Computed values

Crystal  Case  Theory  Remark  Result
MoF₆ on clean CoSi₂(111) with a Si-Co-Si trilayer termination  non-dissociative adsorption, θ = 0.91 nm⁻²  r²SCAN+rVV10  partly dissociated, with a bond stretched by over 18%; distant slab atoms move, so it may depend on the cell's size; at best metastable, as a reacted form is lower in r2SCAN+rVV10  shortest bond from adsorbate F to surface Si 1.69 Å; largest change in Mo-F bond length on adsorption 0.414 Å
fluorine adatom on hydrogen-terminated silicon (100)-(2×1) with one hydrogen atom on each dimer atom  at an adsorbate coverage of 0.85 per square nanometre  r²SCAN+rVV10  a bond of the surface opens  shortest bond from adsorbate F to surface Si 1.62 Å
atomic F adsorbed on Si0.5Ge0.5(100)-(2×1), with one Cl on each dimer atom  coverage 0.82 per nm²  r²SCAN+rVV10  one random arrangement of the alloy; a bond of the surface opens  shortest bond from adsorbate F to surface Si 1.61 Å
MoF₆ surface species on a Mo₃Si(110) slab with silicon termination  -  rev-vdW-DF2  -  shortest bond from adsorbate F to surface Si 1.74 Å; shortest bond from adsorbate F to surface Mo 2.27 Å; longest Mo-F bond length within the adsorbate 2.23 Å
atomic F adsorbed on α-cristobalite SiO2(101) with 4.9 OCH3 per nm²  at an adsorbate coverage of 0.61 per square nanometre  r²SCAN+rVV10  distant slab atoms move, so it may depend on the cell's size; at best metastable, as a reacted form is lower in r2SCAN+rVV10  shortest bond from adsorbate F to surface Si 1.66 Å